Calculated properties

Compound  Case  Functional  Remark  a_iso(¹¹⁹Sn) [MHz]  ¹¹⁹Sn dipolar hyperfine coupling T (A∥ = a_iso + 2T) [MHz]
cassiterite (SnO2)  Rh substitutional on Sn, charge 0, spin 1/2, about D2h symmetry, nucleus: Sn with 6 O at 2.06 to 2.07 Å, 3.18 Å from the atom with the most spin, mean of 2 alike  HSE06  the isotropic part lacks core polarization  34.5  -0.64